Calculated properties

compound & space group & theory & remark & E$_{mix}$ (ref. Pt$_{3}$Zn and Pt$_{3}$Ga, both I4/mmm) [meV/atom] \\
\hline
Pt6ZnGa & Cmmm & r2SCAN meta-GGA & doubtful: the cell and its end members may not have kept one structure & -1.741 \\